r2SCAN gives an O atom (bonded to 2 Ga and 1 Zn; 3.43 Å from the defect) at an O vacancy holding one H (charge +1; as H on metal; the missing O was bonded to 2 In and 1 Ga; nearest metals In at 1.9 Å, In at 2.1 Å, Ga at 2.8 Å, Zn at 3.3 Å and Ga at 3.4 Å) in amorphous mixed oxide of indium, gallium and zinc in the atomic proportions 1:3:2 (remark: such values missed their lab check; a learned potential made the glass) a NQCC C_Q for ¹⁷O of 5.56 MHz and a quadrupole asymmetry parameter η of 0.67.

r2SCAN gives an O atom (bonded to 3 In and 1 Ga; 3.41 Å from the defect) at interstitial H (charge -1; as a hydroxyl; nearest metals In at 2.5 Å, In at 2.5 Å, In at 2.8 Å, In at 3.0 Å and In at 3.3 Å) in amorphous In-Ga oxide (In:Ga = 3:1) (remark: such values missed their lab check; a learned potential made the glass; it may ionize in a larger cell; metals trap two of the electrons, and in HSE06 such forms are almost never as stable as charge +1; includes a lasting rearrangement of the glass) a NQCC C_Q for ¹⁷O of 2.37 MHz and a quadrupole asymmetry parameter η of 0.44.

HSE06 on r2SCAN geometries predicts that an O atom (bonded to 2 Ga and 2 Zn at 1.91 to 2.01 Å) in amorphous Ga-Zn-O with Ga:Zn = 1:1 (defect-free, melt-quenched sample 8) (remark: such values missed their lab check; a learned potential made the glass; the sign means little, as η is near 1) has a NQCC C_Q for ¹⁷O of 2.02 MHz.

HSE06 on r2SCAN geometries gives an O atom (bonded to 2 Ga and 1 Zn at 1.86 to 1.89 Å) in amorphous mixed oxide of indium, gallium and zinc in the atomic proportions 1:4:1 (defect-free, melt-quenched sample 5) (remark: such values missed their lab check; a learned potential made the glass) a NQCC C_Q for ¹⁷O of 5.10 MHz.

HSE06 on r2SCAN geometries gives an O atom (bonded to 2 In and 1 Zn; to 1 In and 2 Zn without the defect; 3.00 Å from the defect) at interstitial H (charge -1; as H on metal; nearest metals Zn at 1.6 Å, Zn at 1.7 Å, In at 2.9 Å, In at 3.3 Å and Zn at 3.6 Å) in amorphous In-Zn oxide (In:Zn = 2:1) (remark: such values missed their lab check; a learned potential made the glass; usually not the lowest form at this charge; includes a lasting rearrangement of the glass) a NQCC C_Q for ¹⁷O of 6.43 MHz.

HSE06 on r2SCAN geometries gives an O atom (bonded to 3 Ga; 1.90 Å from the defect) at interstitial H (charge -1; as a hydroxyl; nearest metals Ga at 2.3 Å, Ga at 2.5 Å, Ga at 2.6 Å, Ga at 2.7 Å and Ga at 2.9 Å) in amorphous In-Ga-O with In:Ga = 1:5 (remark: such values missed their lab check; a learned potential made the glass; metals trap two of the electrons, and in HSE06 such forms are almost never as stable as charge +1; includes a lasting rearrangement of the glass) a NQCC C_Q for ¹⁷O of 4.39 MHz.

r2SCAN predicts that an O atom (bonded to 2 In and 2 Ga at 1.83 to 2.50 Å) in amorphous mixed oxide of indium, gallium and zinc in the atomic proportions 1:2:1 (defect-free, melt-quenched sample 7) (remark: such values missed their lab check; a learned potential made the glass) has a NQCC C_Q for ¹⁷O of -3.33 MHz and a quadrupole asymmetry parameter η of 0.83.

r2SCAN gives an O atom (bonded to 4 Ga; 3.44 Å from the defect) at an O vacancy holding two H (charge 0; as two H on metals; the missing O was bonded to 3 Ga; nearest metals Ga at 1.9 Å, Ga at 2.2 Å, Ga at 2.6 Å, Ga at 2.7 Å and Ga at 2.9 Å) in Ga2O3 (amorphous) (remark: such values missed their lab check; a learned potential made the glass) a NQCC C_Q for ¹⁷O of 2.44 MHz and a quadrupole asymmetry parameter η of 0.67.

HSE06 on r2SCAN geometries gives an O atom (bonded to 4 Zn; 3.00 Å from the defect) at an O vacancy holding two H (charge +2; as one H on metal and a hydroxyl; the missing O was bonded to 4 Zn; nearest metals Zn at 1.9 Å, Zn at 2.0 Å, Zn at 2.2 Å, Zn at 2.4 Å and Zn at 2.7 Å) in amorphous In-Zn-O with In:Zn = 1:5 (remark: such values missed their lab check; a learned potential made the glass) a NQCC C_Q for ¹⁷O of -3.58 MHz.

HSE06 on r2SCAN geometries predicts that an O atom (bonded to 4 In; 3.70 Å from the defect) at interstitial H (charge -1; as a hydroxyl; nearest metals In at 2.7 Å, Zn at 2.7 Å, Ga at 2.8 Å, Zn at 2.8 Å and Zn at 3.3 Å) in amorphous mixed oxide of indium, gallium and zinc in the atomic proportions 5:1:6 (remark: such values missed their lab check; a learned potential made the glass; it may ionize in a larger cell; metals trap two of the electrons, and in HSE06 such forms are almost never as stable as charge +1) has a NQCC C_Q for ¹⁷O of -2.74 MHz.

r2SCAN gives an O atom (bonded to 4 In; 3.69 Å from the defect) at an O vacancy holding one H (charge +1; as H on metal; the missing O was bonded to 3 In and 1 Zn; nearest metals In at 1.8 Å, In at 2.0 Å, Zn at 2.2 Å, In at 2.4 Å and In at 3.4 Å) in amorphous In-Zn-O with In:Zn = 5:1 (remark: such values missed their lab check; a learned potential made the glass; includes a lasting rearrangement of the glass) a NQCC C_Q for ¹⁷O of 2.80 MHz and a quadrupole asymmetry parameter η of 0.55.

LAK on r2SCAN geometries predicts that an O atom (bonded to 1 In and 2 Ga; to 2 In and 1 Ga without the defect; 1.58 Å from the defect) at an O vacancy (charge +2; the missing O was bonded to 2 Ga; nearest metals Ga at 1.9 Å, Ga at 2.7 Å, Ga at 2.8 Å, In at 2.8 Å and Ga at 3.1 Å) in amorphous In-Ga-O with In:Ga = 1:2 (remark: such values missed their lab check; a learned potential made the glass) has a NQCC C_Q for ¹⁷O of 4.53 MHz.

r2SCAN gives an O atom (bonded to 3 In and 1 Ga; 2.74 Å from the defect) at an O vacancy holding one H (charge +1; as H on metal; the missing O was bonded to 3 In and 1 Ga; nearest metals In at 2.1 Å, In at 2.3 Å, In at 2.3 Å, Ga at 2.4 Å and Ga at 3.7 Å) in amorphous mixed oxide of indium, gallium and zinc in the atomic proportions 3:2:1 (remark: such values missed their lab check; a learned potential made the glass) a NQCC C_Q for ¹⁷O of -1.60 MHz and a quadrupole asymmetry parameter η of 0.58.

r2SCAN predicts that an O atom (bonded to 3 In at 2.04 to 2.10 Å) in amorphous In-Zn oxide (In:Zn = 1:2) (defect-free, quenched sample 5) (remark: such values missed their lab check; a learned potential made the glass; the sign means little, as η is near 1) has a NQCC C_Q for ¹⁷O of 4.25 MHz and a quadrupole asymmetry parameter η of 0.96.

r2SCAN gives an O atom (bonded to 3 Ga at 1.84 to 1.86 Å) (the higher in coupling of 2 such) in amorphous Ga-Zn-O with Ga:Zn = 5:1 (defect-free, melt-quenched sample 6) (remark: such values missed their lab check; a learned potential made the glass) a NQCC C_Q for ¹⁷O of 6.12 MHz and a quadrupole asymmetry parameter η of 0.35.

HSE06 on r2SCAN geometries gives an O atom (bonded to 3 In and 1 Zn; 3.33 Å from the defect) at an O vacancy (charge 0; the missing O was bonded to 2 In and 1 Ga; nearest metals Ga at 1.6 Å, In at 1.8 Å, In at 2.5 Å, In at 3.3 Å and In at 3.5 Å) in amorphous mixed oxide of indium, gallium and zinc in the atomic proportions 4:1:1 (remark: such values missed their lab check; a learned potential made the glass; the sign means little, as η is near 1) a NQCC C_Q for ¹⁷O of -2.45 MHz.

HSE06 on r2SCAN geometries gives an O atom (bonded to 2 Ga and 1 Zn; 3.52 Å from the defect) at an O vacancy (charge +2; the missing O was bonded to 3 Ga; nearest metals Ga at 2.7 Å, Ga at 2.7 Å, Ga at 3.3 Å, Zn at 3.3 Å and Ga at 3.3 Å) in amorphous Ga-Zn-O with Ga:Zn = 2:1 (remark: such values missed their lab check; a learned potential made the glass) a NQCC C_Q for ¹⁷O of 5.20 MHz.

r2SCAN predicts that an O atom (bonded to 1 In, 1 Ga and 2 Zn; to 1 Ga and 2 Zn without the defect; 3.56 Å from the defect) at interstitial H (charge -1; as a hydroxyl; nearest metals Zn at 2.5 Å, Zn at 2.6 Å, In at 2.7 Å, In at 2.8 Å and In at 3.1 Å) in amorphous mixed oxide of indium, gallium and zinc in the atomic proportions 1:3:6 (remark: such values missed their lab check; a learned potential made the glass; metals trap two of the electrons, and in HSE06 such forms are almost never as stable as charge +1) has a NQCC C_Q for ¹⁷O of 3.05 MHz and a quadrupole asymmetry parameter η of 0.79.

HSE06 on r2SCAN geometries predicts that an O atom (bonded to 1 Ga and 2 Zn at 1.80 to 1.90 Å) in amorphous Ga-Zn-O with Ga:Zn = 1:5 (defect-free, melt-quenched sample 3) (remark: such values missed their lab check; a learned potential made the glass) has a NQCC C_Q for ¹⁷O of 4.75 MHz.

r2SCAN gives an O atom (bonded to 3 In; 3.63 Å from the defect) at an O vacancy with one H 2.1 Å away (charge -1; as H on metal; the missing O was bonded to 3 In and 1 Zn; the metals nearest to the vacant site are In at 1.6 Å, In at 1.8 Å, Zn at 2.4 Å, In at 2.8 Å and In at 3.5 Å) in amorphous mixed oxide of indium, gallium and zinc in the atomic proportions 10:1:1 (remark: such values missed their lab check; a learned potential made the glass; it may ionize in a larger cell; metals trap two of the electrons, and in HSE06 such forms are almost never as stable as charge +1) a NQCC C_Q for ¹⁷O of -4.83 MHz and a quadrupole asymmetry parameter η of 0.85.

LAK on r2SCAN geometries gives an O atom (bonded to 3 In; 3.99 Å from the defect) at interstitial H (charge -1; as H on metal; nearest metals Zn at 1.7 Å, In at 1.9 Å, Zn at 2.6 Å, In at 3.2 Å and In at 3.3 Å) in amorphous mixed oxide of indium, gallium and zinc in the atomic proportions 5:1:3 (remark: such values missed their lab check; a learned potential made the glass; usually not the lowest form at this charge; includes a lasting rearrangement of the glass) a NQCC C_Q for ¹⁷O of 3.73 MHz.

r2SCAN predicts that an O atom (bonded to 1 In and 3 Zn; 2.49 Å from the defect) at an O vacancy holding two H (charge 0; as two H on metals; the missing O was bonded to 3 In and 1 Zn; nearest metals In at 2.0 Å, Zn at 2.3 Å, In at 2.5 Å, In at 2.5 Å and Zn at 2.6 Å) in amorphous In-Ga-Zn oxide (In:Ga:Zn = 2:1:3) (remark: such values missed their lab check; a learned potential made the glass) has a NQCC C_Q for ¹⁷O of -2.98 MHz and a quadrupole asymmetry parameter η of 0.70.

HSE06 on r2SCAN geometries predicts that an O atom (bonded to 2 In and 2 Zn; 2.69 Å from the defect) at an O vacancy with one H 2.3 Å away (charge -1; as H on metal; the missing O was bonded to 1 In and 2 Ga; the metals nearest to the vacant site are Ga at 1.5 Å, Zn at 1.6 Å, Zn at 2.3 Å, Ga at 2.5 Å and Ga at 3.0 Å) in InGaZnO4 (amorphous) (remark: such values missed their lab check; a learned potential made the glass; metals trap two of the electrons, and in HSE06 such forms are almost never as stable as charge +1) has a NQCC C_Q for ¹⁷O of 2.66 MHz.

LAK on r2SCAN geometries gives an O atom (bonded to 1 Ga and 2 Zn; to 1 Ga and 3 Zn without the defect; 3.80 Å from the defect) at interstitial H (charge -1; as a hydroxyl; nearest metals Zn at 2.5 Å, Zn at 2.5 Å, In at 2.7 Å, Zn at 2.7 Å and Zn at 2.8 Å) in amorphous mixed oxide of indium, gallium and zinc in the atomic proportions 1:1:4 (remark: such values missed their lab check; a learned potential made the glass; metals trap two of the electrons, and in HSE06 such forms are almost never as stable as charge +1; includes a lasting rearrangement of the glass) a NQCC C_Q for ¹⁷O of -4.39 MHz.

r2SCAN gives an O atom (bonded to 4 Zn at 1.92 to 2.04 Å) in amorphous Ga-Zn-O with Ga:Zn = 1:2 (defect-free, melt-quenched sample 7) (remark: such values missed their lab check; a learned potential made the glass) a NQCC C_Q for ¹⁷O of 3.18 MHz and a quadrupole asymmetry parameter η of 0.39.

LAK on r2SCAN geometries gives an O atom (neighbours Ga at 1.81 Å (which has 4 O), Ga at 1.91 Å (5 O), In at 2.18 Å (7 O); 3.74 Å from the defect) at an O vacancy holding one H (charge -1; as H on metal; the missing O was bonded to 1 In and 2 Ga; nearest metals In at 1.7 Å, Ga at 1.9 Å, Ga at 2.4 Å, In at 3.2 Å and Ga at 3.4 Å) in amorphous In-Ga-O with In:Ga = 2:1 (remark: such values missed their lab check; a learned potential made the glass; it may ionize in a larger cell; metals trap two of the electrons, and in HSE06 such forms are almost never as stable as charge +1) a NQCC C_Q for ¹⁷O of 5.04 MHz and a quadrupole asymmetry parameter η of 0.82.

HSE06 on r2SCAN geometries predicts that an O atom (bonded to 2 In and 2 Ga; to 1 In and 2 Ga without the defect; 3.15 Å from the defect) at an O vacancy holding two H (charge 0; as two H on metals; the missing O was bonded to 2 In and 1 Ga; nearest metals Ga at 1.7 Å, In at 2.2 Å, In at 2.2 Å, In at 3.6 Å and Ga at 3.7 Å) in amorphous In-Ga oxide (In:Ga = 1:1) (remark: such values missed their lab check; a learned potential made the glass) has a NQCC C_Q for ¹⁷O of 3.75 MHz.

r2SCAN gives an O atom (bonded to 1 In and 3 Zn; 2.52 Å from the defect) at interstitial H (charge -1; as H on metal; nearest metals Zn at 1.6 Å, Zn at 1.7 Å, In at 3.0 Å, Zn at 3.0 Å and In at 3.1 Å) in amorphous In-Zn oxide (In:Zn = 1:3) (remark: such values missed their lab check; a learned potential made the glass; the structure isn't a minimum in HSE06; usually not the lowest form at this charge) a NQCC C_Q for ¹⁷O of -0.40 MHz and a quadrupole asymmetry parameter η of 0.89.

r2SCAN predicts that an O atom (bonded to 3 In and 1 Zn; 2.60 Å from the defect) at an O vacancy (charge +2; the missing O was bonded to 1 In, 2 Ga and 1 Zn; nearest metals In at 2.0 Å, Ga at 2.0 Å, Zn at 2.2 Å, Ga at 2.4 Å and Ga at 3.4 Å) in amorphous mixed oxide of indium, gallium and zinc in the atomic proportions 2:3:1 (remark: such values missed their lab check; a learned potential made the glass; includes a lasting rearrangement of the glass) has a NQCC C_Q for ¹⁷O of 3.46 MHz and a quadrupole asymmetry parameter η of 0.64.